According to r2SCAN meta-GGA, Mo diffusion along the Σ13 (31-40)[0001] symmetric tilt grain boundary in hcp Ru (remark: this method missed its lab check) has an activation energy for diffusion along [0001] (including any defect formation energy) of 2.99 eV, an activation energy for diffusion along [5-720] (including any defect formation energy) of 3.09 eV, a change in diffusion activation energy from bulk to boundary (direction of lowest activation energy) of -2.27 eV and an effective boundary activation energy with segregation, Q_gb + E_seg, minus the bulk activation energy (lowest-Q direction) of -2.65 eV.
According to r2SCAN meta-GGA, diffusion of Si along the fcc Ir Σ5 (310)[001] symmetric tilt GB (remark: this method missed its lab check) has an activation energy for diffusion along [001] (including any defect formation energy) of 2.02 eV, an activation energy for diffusion along [1-30] (including any defect formation energy) of 2.15 eV, a change in diffusion activation energy from bulk to boundary (direction of lowest activation energy) of -1.20 eV and an effective boundary activation energy with segregation, Q_gb + E_seg, minus the bulk activation energy (lowest-Q direction) of -2.11 eV.
At the DFT (PBEsol) level, argon diffusion along the Σ11 (113)[1-10] symmetric tilt grain boundary in face-centered cubic rhodium (remark: the same calculation in r2SCAN missed its lab check) shows an activation energy for diffusion along [1-10] (including any defect formation energy) of 2.49 eV, an activation energy for diffusion along [33-2] (including any defect formation energy) of 3.13 eV, a change in diffusion activation energy from bulk to boundary (direction of lowest activation energy) of -0.62 eV and an effective boundary activation energy with segregation, Q_gb + E_seg, minus the bulk activation energy (lowest-Q direction) of -1.48 eV.
According to r2SCAN meta-GGA, Ti diffusion along the Σ3 (112)[1-10] symmetric tilt grain boundary in fcc Cu (remark: this method missed its lab check) has an activation energy for diffusion along [1-10] (including any defect formation energy) of 1.32 eV, an activation energy for diffusion along [11-1] (including any defect formation energy) of 1.75 eV, a change in diffusion activation energy from bulk to boundary (direction of lowest activation energy) of -0.55 eV and an effective boundary activation energy with segregation, Q_gb + E_seg, minus the bulk activation energy (lowest-Q direction) of -0.74 eV.